Simulation summary

GW (G0W0 from HSE06) predicts that orthorhombic Ca₂Ga₂O₅ (space group #46) has a theoretical minimum direct band gap of 4.835 eV.